Computed values

H-modified Mo(110) (4.8 H nm⁻² added to the bare surface), recoil ejection of Mo from the surface, kick along the outward normal to the Mo atom, which has 10 Mo-Mo and 2 Mo-H bonds to the surface and lies 1.10 Å below the highest atom, 0.84 nm² cell at 0 K, one trajectory after a recoil of 8.122 eV
functional: r²SCAN molecular dynamics
E<sub>kin</sub>,⊥ of the Mo atom at 13.99 fs: 7.05 eV
E<sub>kin</sub>,⊥ of the Mo atom at 27.19 fs: 5.88 eV
E<sub>kin</sub>,⊥ of the Mo atom at 42.59 fs: 4.67 eV
E<sub>kin</sub>,⊥ of the Mo atom at 60.19 fs: 3.42 eV
E<sub>kin</sub>,⊥ of the Mo atom at 79.99 fs: 2.36 eV
E<sub>kin</sub>,⊥ of the Mo atom at 106.39 fs: 1.46 eV